First-principles data

alpha-tin monosulfide (scheme: MBD-FI, parts: layers) was studied in HSE06+MBD-FI (on r2SCAN+rVV10's structures), where its exfoliation energy in HSE06+MBD-FI equals 33.1 meV/Å².